First-principles data

compound, symmetry, case, functional, remark, result, experiment
CsNaSe, P-6m2, on the lattice of CsNaS, HSE06, -, theoretical minimum direct band gap 2.803 eV, -
In3Ga3Al2As8, R3m, -, PBEsol, -, Hill shear modulus 33.74 GPa; Hill-averaged Young's modulus 85.93 GPa; elastic stiffness constant C11 113.1 GPa; elastic stiffness constant C12 40.51 GPa; elastic stiffness constant C13 34.01 GPa; elastic stiffness constant C33 125.9 GPa, -
Br2Cs2F4Te, #139, -, r²SCAN, -, mean electronic dielectric constant ε∞ 2.644; mean long-wavelength refractive index 1.626; Δn (ne − no) 0.328, -
Au3Pd, #139, -, OFR2, doubtful, avg. Fermi velocity vF 9.765 10⁵ m/s, -
CdCuZr, #187, -, MACE-MPA-0 (machine-learned potential), -, B0 96 GPa, -
ZrTi2SSe5, P3m1, -, MS-PBEl, doubtful: it includes the strain energy of another functional's geometry, E_f -1.23 eV per atom, -
alpha-platinum dioxide, #164, -, r²SCAN+D3(BJ), -, lattice parameter a 3.121 angstrom; lattice parameter c 4.087 angstrom; mass per unit volume 10.94 g/cc; average nearest-neighbor distance 2.028 angstrom; average distance from O to its 3 nearest neighbors 2.028 angstrom, "a = 3.08, c = 4.19 Å (hexagonal), density 10.2 g/cm³"
HfNi4, #87, keeping the TaNi4 lattice, LDA, -, electronic DOS in a window of about ±0.2 eV centered on the Fermi energy 1.016 states/eV per atom, -
Mg3Se7Zn4, #146, -, PBEsol, -, atomic volume 23.9 Å^3/atom, -
BiRuSe, #14, -, HSE06, -, theoretical minimum direct band gap 1.037 eV, -
BaCu3O4, #65, "+3% equibiaxial strain in (010), other strain components zero", r²SCAN, -, net spin moment 0.12 Bohr magnetons per atom, -
Cd3Mg2S3Te2, #160, "ε_[11-20] = -0.8%, uniaxial", r²SCAN+D4, -, theoretical band gap Eg 0.59 eV, -